compound  space group  functional  result
potassium orthovanadate  Pmn21, No. 31  DFT (r2SCAN)  mass density 2.40 g/cm³; energy relative to competing phases 45 meV atom⁻¹; cohesion energy 4.65 eV per atom
F6 K2 Rh1 Tl1  R3, No. 146  DFT (r2SCAN)  mass density 4.82 g/cm³; cohesion energy 3.85 eV per atom